Simulation summary

GaN, fluorine-calcium pair (F(i)–Ca(Ga)), charge -1, spin 1/2, about C1 symmetry, nucleus: Ga with 4 N at 1.95 to 2.04 Å and 1 F at 2.00 Å, 2.04 Å from the atom with the most spin by hybrid DFT (HSE06) (remark: the isotropic part lacks core polarization) → Fermi contact term for ⁶⁹Ga -54.2 MHz, Ga-69 dipolar hyperfine constant A_dip (A∥ = A_iso + 2A_dip) -1.46 MHz
beta-Ga2O3 (C2/m, no. 12), zirconium-lithium pair (Zr(Ga)–Li(Ga)), charge 0, spin 1/2, on the Ga site with 4 O at a mean 1.84 Å and the Ga site with 6 O at a mean 2.00 Å, about C1 symmetry, nucleus: Ga with 4 O at 1.81 to 1.89 Å, 1.89 Å from the atom with the most spin by hybrid DFT (HSE06) (remark: the isotropic part lacks core polarization) → Fermi contact term for ⁶⁹Ga -81.3 MHz, Ga-69 dipolar hyperfine constant A_dip (A∥ = A_iso + 2A_dip) 1.37 MHz
GaP, hydrogen-tellurium pair (H(i)–Te(P)), charge +1, spin 1/2, about Cs symmetry, nucleus: Ga with 3 P at 2.32 to 2.36 Å, 1 H at 2.61 Å and 1 Te at 2.66 Å, 3.69 Å from the atom with the most spin by DD-PBE0 on HSE06 geometries (remark: this charge is never the stable one; the isotropic part lacks core polarization) → Fermi contact term for ⁶⁹Ga 319 MHz, Ga-69 dipolar hyperfine constant A_dip (A∥ = A_iso + 2A_dip) 10.4 MHz
GaAs, vacancy-tin pair (V(Ga)–Sn(Ga)), charge -1, spin 1/2, about C1 symmetry, nucleus: Ga with 4 As at 2.45 to 2.48 Å, 2.45 Å from the atom with the most spin by r2SCAN on HSE06 geometries (remark: probably depends on the cell's size; sensitive to the k-mesh; the isotropic part lacks core polarization; in a test radical the isotropic part was over 25% off the all-electron value) → Fermi contact term for ⁶⁹Ga -31.3 MHz, Ga-69 dipolar hyperfine constant A_dip (A∥ = A_iso + 2A_dip) 2.49 MHz